First-principles data

1. amorphous InGaZnO_x (In/Ga/Zn molar ratio 1/4/1), O atom (bonded to 3 Ga and 1 Zn; 2.91 Å from the defect) at interstitial H (charge -1; as a hydroxyl; nearest metals Ga at 2.3 Å, Ga at 2.5 Å, Ga at 2.5 Å, Ga at 2.9 Å and In at 3.3 Å): DFT-r2SCAN (remark: such values missed their lab check; a learned potential made the glass; metals trap two of the electrons, and in HSE06 such forms are almost never as stable as charge +1; includes a lasting rearrangement of the glass) NQCC C_Q for ¹⁷O -2.29 MHz, EFG asymmetry parameter η 0.80